non-polar orthorhombic (Pbcn) HfO2 with Al on 6.25% of the cation sites and compensating vacancies on 1.56% of the O sites, clamped to the polar phase's (111) plane at +1% biaxial strain, in its own lowest orientation, one quasi-random Hf30Al2O63 cell
functional: HSE06 on r2SCAN+rVV10 geometries
remark: not checked against measurements
calculated band gap (counting any defect levels): 5.71 eV

monoclinic (P21/c) ZrO2 with Ti on 12.5% of the cation sites, clamped to the polar phase's (111) plane at 0% biaxial strain, in its own lowest orientation, one quasi-random Zr28Ti4O64 cell
functional: r2SCAN+rVV10
remark: not checked against measurements; the monoclinic phase is strongly distorted
calculated band gap (counting any defect levels): 3.60 eV

12.5 cat.% Si-doped tetragonal ZrO<sub>2</sub> (P42/nmc), dopants filling adjacent cation planes in turn normal to the polar-phase c axis, no applied stress or strain, modeled with a Zr<sub>28</sub>Si<sub>4</sub>O<sub>64</sub> cell
functional: DFT (PBEsol)
remark: not checked against measurements; the tetragonal cell is distorted, and is tetragonal only on average
calculated band gap (counting any defect levels): 3.93 eV

ZrO<sub>2</sub>, tetragonal, S.G. P42/nmc, cation sites 12.5% Sc and 12.5% Ta, unstressed, disorder represented by a single Zr<sub>24</sub>Sc<sub>4</sub>Ta<sub>4</sub>O<sub>64</sub> quasirandom cell
functional: DFT (PBEsol)
remark: not checked against measurements
calculated band gap (counting any defect levels): 3.90 eV